First-principles data

CaNSbZn$_2$ (space group No. 47), at 4.5 GPa / GGA-PBEsol / length of lattice vector a: 3.232 angstrom / unit-cell edge length b: 4.862 angstrom / c-axis lattice parameter: 5.256 angstrom / volumetric mass density: 6.165 g/cm³ / mean nearest-neighbour distance: 2.291 angstrom / min. Ca–1NN distance: 2.431 angstrom